{"formula": "CuCoMn4S8", "sg": "F-43m", "xc": "DFT-r2SCAN", "ε_2^inter(3 eV)": 8.9, "ε_2^inter(5 eV)": 5.2}
{"formula": "rhodium tetrafluoride", "sg": "Fdd2", "xc": "DFT-r2SCAN", "magnetisation μ_0M [T]": 0.19}